Computed values

Q: What does r²SCAN+rVV10 give for O3 adsorbed on fluorinated monoclinic HfO2(001) with 7.6 bridging F per nm² (intact molecule, surface coverage 0.95 nm^-2) (remark: one of several forms of this termination; the surface is metastable, as it has a lower form)?
A: The E_def,surf is 0.10 eV, the adsorbate preparation energy is 0.01 eV, the adsorbate-surface interaction energy E_int at the adsorbed geometry is -0.90 eV, the change in nonlocal dispersion energy on adsorption is -0.22 eV, the change in zero-point energy upon adsorption is 0.05 eV and the maximum harmonic frequency of the adsorbate is 1225 cm^-1.

Q: What does r²SCAN+rVV10 give for oxygen adatom on the clean InP (110) surface (coverage of 0.68 nm⁻²)?
A: The E_def,surf is 0.13 eV, the adsorbate-surface interaction energy E_int at the adsorbed geometry is -4.67 eV, the change in nonlocal dispersion energy on adsorption is -0.04 eV, the change in zero-point energy upon adsorption is 0.08 eV and the maximum harmonic frequency of the adsorbate is 1098 cm^-1.

Q: What does r²SCAN+rVV10 give for the NH adsorption complex on clean Ir(111) (intact molecule, surface coverage 0.98 nm^-2)?
A: The E_def,surf is 0.26 eV, the adsorbate preparation energy is 0.02 eV, the adsorbate-surface interaction energy E_int at the adsorbed geometry is -4.87 eV, the change in nonlocal dispersion energy on adsorption is -0.16 eV, the change in zero-point energy upon adsorption is 0.20 eV and the maximum harmonic frequency of the adsorbate is 3490 cm^-1.

Task: estimate the r²SCAN+rVV10 result for InMe3 adsorbed on Si0.5Ge0.5(100), with OH on each dimer's Si and H on its Ge, on alternate sides of the row (coverage 0.82 per nm², intact) (remark: one random arrangement of the alloy; at best metastable, as a reacted form is lower in r2SCAN+rVV10).
Answer: E_def,surf 0.09 eV, adsorbate preparation energy 0.06 eV, adsorbate-surface interaction energy E_int at the adsorbed geometry -1.23 eV and change in nonlocal dispersion energy on adsorption -0.33 eV

Q: What does r²SCAN+rVV10 give for atomic O adsorbed on α-cristobalite SiO2(101) with 4.9 F per nm² (coverage 0.61 per nm²) (remark: a bond of the surface opens)?
A: The E_def,surf is 3.70 eV, the adsorbate-surface interaction energy E_int at the adsorbed geometry is -4.78 eV, the change in nonlocal dispersion energy on adsorption is -0.09 eV, the change in zero-point energy upon adsorption is 0.10 eV and the maximum harmonic frequency of the adsorbate is 968 cm^-1.

Task: estimate the r²SCAN+rVV10 result for CoCp(CO)2 adsorbed on Si(100)-(2×1), with one Cl on each dimer atom (intact molecule, surface coverage 0.85 nm^-2).
Answer: E_def,surf 0.00 eV, adsorbate preparation energy 0.00 eV, adsorbate-surface interaction energy E_int at the adsorbed geometry -0.43 eV and change in nonlocal dispersion energy on adsorption -0.30 eV

Task: estimate the r²SCAN+rVV10 result for W(CO)6 on bare CoSi2(111) terminated by a Si-Co-Si trilayer (intact molecule, surface coverage 0.91 nm^-2) (remark: partly dissociated, with a bond stretched by over 18%; at best metastable, as a reacted form is lower in r2SCAN+rVV10).
Answer: E_def,surf 0.93 eV, adsorbate preparation energy 5.12 eV, adsorbate-surface interaction energy E_int at the adsorbed geometry -7.00 eV and change in nonlocal dispersion energy on adsorption -0.83 eV

Task: estimate the r²SCAN+rVV10 result for hydroxylated α-Al2O3(0001) with 5.1 terminal OH and 5.1 bridging OH per nm², with SiH4 adsorbed (intact molecule, surface coverage 0.73 nm^-2).
Answer: E_def,surf 0.03 eV, adsorbate preparation energy 0.00 eV, adsorbate-surface interaction energy E_int at the adsorbed geometry -0.32 eV, change in nonlocal dispersion energy on adsorption -0.16 eV, change in zero-point energy upon adsorption 0.06 eV and maximum harmonic frequency of the adsorbate 2242 cm^-1

Task: estimate the r²SCAN+rVV10 result for acetylacetone enol adsorbed on a bare Mo(110) slab (intact molecule, surface coverage 0.89 nm^-2).
Answer: E_def,surf 0.24 eV, adsorbate preparation energy 2.55 eV, adsorbate-surface interaction energy E_int at the adsorbed geometry -5.70 eV and change in nonlocal dispersion energy on adsorption -0.74 eV

Q: What does r²SCAN+rVV10 give for MoOCl4 adsorbed on a free monolayer of MoS2 (coverage 0.72 per nm², intact) (remark: the gap nearly closes, so it's sensitive to the cell and method)?
A: The E_def,surf is 0.00 eV, the adsorbate preparation energy is 0.00 eV, the adsorbate-surface interaction energy E_int at the adsorbed geometry is -0.54 eV, the change in nonlocal dispersion energy on adsorption is -0.41 eV, the change in zero-point energy upon adsorption is 0.01 eV and the maximum harmonic frequency of the adsorbate is 1055 cm^-1.

Q: What does r²SCAN+rVV10 give for H2O on amorphous Si3N4 bearing NH2 and NH at 4.3 and 4.3 per nm², respectively (intact molecule, surface coverage 0.86 nm^-2) (remark: one small patch, and a learned potential made the glass; the surface is metastable, as it has a lower form)?
A: The E_def,surf is 0.13 eV, the adsorbate preparation energy is 0.02 eV, the adsorbate-surface interaction energy E_int at the adsorbed geometry is -0.90 eV, the change in nonlocal dispersion energy on adsorption is -0.11 eV, the change in zero-point energy upon adsorption is 0.10 eV and the maximum harmonic frequency of the adsorbate is 3551 cm^-1.

Q: What does r²SCAN+rVV10 give for Co(acac)3 adsorbed on bare Cu(111) (coverage 0.67 per nm², intact) (remark: partly dissociated, with a bond stretched by over 18%)?
A: The E_def,surf is 0.17 eV, the adsorbate preparation energy is 2.58 eV, the adsorbate-surface interaction energy E_int at the adsorbed geometry is -4.47 eV and the change in nonlocal dispersion energy on adsorption is -1.47 eV.

Q: What does r²SCAN+rVV10 give for Hf(NEtMe)4 adsorbed on bare monoclinic ZrO2(-111) (coverage 0.75 per nm², intact)?
A: The E_def,surf is 1.38 eV, the adsorbate preparation energy is 2.79 eV, the adsorbate-surface interaction energy E_int at the adsorbed geometry is -7.76 eV and the change in nonlocal dispersion energy on adsorption is -1.32 eV.

Q: What does r²SCAN+rVV10 give for chlorine adatom on the clean TiN (100) surface (coverage of 0.86 nm⁻²)?
A: The E_def,surf is 0.45 eV, the adsorbate-surface interaction energy E_int at the adsorbed geometry is -4.67 eV, the change in nonlocal dispersion energy on adsorption is -0.12 eV, the change in zero-point energy upon adsorption is 0.03 eV and the maximum harmonic frequency of the adsorbate is 324 cm^-1.

Task: estimate the r²SCAN+rVV10 result for NH2 adsorption on chlorinated rutile-phase TiO2(110) (2.6 Cl_t and 2.6 Cl_br per nm²) (intact molecule, surface coverage 0.87 nm^-2).
Answer: E_def,surf 0.34 eV, adsorbate preparation energy 0.05 eV, adsorbate-surface interaction energy E_int at the adsorbed geometry -1.93 eV, change in nonlocal dispersion energy on adsorption -0.20 eV, change in zero-point energy upon adsorption 0.15 eV and maximum harmonic frequency of the adsorbate 3553 cm^-1

Task: estimate the r²SCAN+rVV10 result for C2H4 on Ru(0001) with one hcp-hollow O per four surface Ru atoms in a (2×2) arrangement (intact molecule, surface coverage 0.99 nm^-2).
Answer: E_def,surf 0.20 eV, adsorbate preparation energy 0.44 eV, adsorbate-surface interaction energy E_int at the adsorbed geometry -1.97 eV, change in nonlocal dispersion energy on adsorption -0.34 eV, change in zero-point energy upon adsorption 0.06 eV and maximum harmonic frequency of the adsorbate 3206 cm^-1

Q: What does r²SCAN+rVV10 give for Hf(NMe2)4 adsorbed on hydroxylated hexagonal La2O3(0001), with 10.0 OH per nm² (intact molecule, surface coverage 0.83 nm^-2) (remark: one of several forms of this termination; the surface is metastable, as it has a lower form)?
A: The E_def,surf is 1.19 eV, the adsorbate preparation energy is 2.76 eV, the adsorbate-surface interaction energy E_int at the adsorbed geometry is -6.09 eV and the change in nonlocal dispersion energy on adsorption is -0.93 eV.

Task: estimate the r²SCAN+rVV10 result for MoO2Cl2 on a Ge(100)-(2×1) slab whose dimer atoms each carry one H (intact molecule, surface coverage 0.78 nm^-2) (remark: at best metastable, as a reacted form is lower in r2SCAN+rVV10).
Answer: E_def,surf 0.02 eV, adsorbate preparation energy 0.03 eV, adsorbate-surface interaction energy E_int at the adsorbed geometry -0.53 eV, change in nonlocal dispersion energy on adsorption -0.33 eV, change in zero-point energy upon adsorption 0.01 eV and maximum harmonic frequency of the adsorbate 1018 cm^-1

Q: What does r²SCAN+rVV10 give for SiCl4 adsorbed on GaN(0001) with OH on 3/4 of the top Ga atoms and H2O on the remaining 1/4 (intact molecule, surface coverage 0.95 nm^-2) (remark: partly dissociated, with a bond stretched by over 18%; the slab has an unscreened polarization field; the surface is metastable, as it has a lower form; at best metastable, as a reacted form is lower in r2SCAN+rVV10; a bond of the surface opens)?
A: The E_def,surf is 2.97 eV, the adsorbate preparation energy is 4.06 eV, the adsorbate-surface interaction energy E_int at the adsorbed geometry is -7.79 eV, the change in nonlocal dispersion energy on adsorption is -0.47 eV, the change in zero-point energy upon adsorption is 0.03 eV and the maximum harmonic frequency of the adsorbate is 1032 cm^-1.